Simulation summary

| crystal | space group | system | functional | remark | surface energy [J m-2] |
|---|---|---|---|---|---|
| Cu2InGaO4(10-10) | P-3m1, #164 | d_slab = 10.9 Å | MACE-MPA-0 (machine-learned potential) | - | 0.5 |
| PtNiGeSi | Pmn21 | (100) surface, 3.5 Å film | SevenNet-l3i5 (machine-learned potential) | - | 0.9 |
| LiGaSe2(11-20) | R3m, #160 | d_slab = 8.1 Å | optB88-vdW | doubtful: it includes the strain energy of another functional's geometry | 0.4 |
| HfO2(100) | Pca2_1, #29 | d_slab = 10.6 Å | PET-MAD-S 1.6 (machine-learned potential) | - | 1.5 |